- Li<sub>6</sub>CuF<sub>12</sub> (lithium copper fluoride) (R-3, #148): r²SCAN field gradient Vzz (Li) -0.12 ×10²¹ V/m², field gradient's asymmetry (Li) 0.61, quadrupole coupling size (Li) 0.117 MHz, highest NQR line (Li) 0.062 MHz, field gradient Vzz (Cu) 0.11 ×10²¹ V/m², field gradient's asymmetry (Cu) 0.00
- Li<sub>4</sub>CoPtO<sub>6</sub> (lithium cobalt platinum oxide) (C2, #5): r2SCAN+U field gradient Vzz (Co) 15.0 ×10²¹ V/m², field gradient's asymmetry (Co) 0.03, quadrupole coupling size (Co) 153 MHz, highest NQR line (Co) 32.7 MHz